formula  symmetry  system  method  result
Mo4CP2  Pbam  (110) surface  r²SCAN  surface energy 1.83 J/m2
LuAl3O6  Iba2  -  r²SCAN  net moment 0.00 μB/atom
tetragonal MnCeCl$_{6}$  P4$_{2}$nm  -  r²SCAN+U  density 3.04 g/cm³; energy above competing phases 32 meV/atom
monoclinic V$_{4}$CuO$_{10}$  C2/m  -  r²SCAN  density 3.94 g/cm³; energy above competing phases 7 meV/atom; cohesive energy 5.73 eV/atom; states at Fermi level 0.18 per eV per atom
rhombohedral Sn$_{3}$Co$_{2}$Fe$_{6}$Ti$_{3}$Hf$_{2}$  R$\bar{3}$m  -  r²SCAN  volume 14.6 Å³/atom
triclinic Fe$_{2}$NiSiO$_{6}$  P$\bar{1}$  -  r²SCAN+U  energy of formation -2.01 eV/atom
tetragonal CdNa$_{2}$SiO$_{4}$  I$\bar{4}$2m  -  r²SCAN  net moment 0.00 μB/atom
tetragonal VLaS$_{4}$  P4/nbm  -  r²SCAN+rVV10  theoretical least direct gap 0.67 eV